Calculated properties

PET-OMAD-S (machine-learned potential) gives a Ga-on-As substitution (Ga<sub>As</sub>) in La<sub>2</sub>Ir<sub>4</sub>AsP<sub>3</sub> (P-4m2) (1 of 4 replaced) a substitution energy of -0.14 eV. r2SCAN gives a Ga-on-Ge substitution (Ga<sub>Ge</sub>) (site 5 of 5) in GeC (germanium carbide) (P3m1) (1 of 15 replaced) a substitution energy of 0.89 eV. HSE06 gives a Cd-on-Ga substitution (Cd<sub>Ga</sub>) in a sheet of BiSb<sub>2</sub>GaSe<sub>6</sub> (1 of 4 replaced) (remark: doubtful: it includes the strain energy of another functional's geometry) a substitution energy of 0.30 eV. optB88-vdW gives an Ag-on-Cu substitution (Ag<sub>Cu</sub>) in Y<sub>2</sub>Rh<sub>3</sub>Cu (R-3m) (1 of 4 replaced) (remark: doubtful: it includes the strain energy of another functional's geometry) a substitution energy of 0.55 eV. PBEsol predicts that a Li-on-Ag substitution (Li<sub>Ag</sub>) (5-fold site) in La<sub>2</sub>Ag<sub>3</sub>InAl<sub>4</sub> (P-4m2) (1 of 12 replaced) has a substitution energy of 0.82 eV. HSE06 predicts that a C-on-N substitution (C<sub>N</sub>) in HfMoN (P3m1) (1 of 9 replaced) (remark: doubtful: it includes the strain energy of another functional's geometry) has a substitution energy of 0.58 eV. LDA gives W substituting for Si in chalcopyrite MgSiP2 (I-42d) (1 in 10) (remark: doubtful: it includes the strain energy of another functional's geometry) a substitution energy of 2.39 eV. PBEsol predicts that a gallium dopant on a tin site (Ga$_{\mathrm{Sn}}$) in tetragonal SnAg$_{2}$BeS$_{4}$ (I$\bar{4}$2m) (1 in 4) has a substitution energy of -0.47 eV.